Computed values

low-density a-InGaZnO4 model with ρ = 4.75 g·cm⁻³, O atom (bonded to 2 In and 1 Ga; 3.35 Å from the defect) at interstitial H (charge +1; as a hydroxyl; nearest metals In at 2.6 Å, In at 2.6 Å, In at 3.0 Å, Ga at 3.0 Å and Zn at 3.3 Å) by r²SCAN (remark: not checked against measurements; a learned potential made the glass; without the cell's charged background, about 0.2 eV higher per unit of positive charge; with the core hole its sign may differ) → initial-state contribution to the O 1s binding energy shift from the average over O atoms in the defect-free film 0.30 eV, initial-state contribution to the O 1s binding energy shift, referenced to the same atom with no defect present 0.12 eV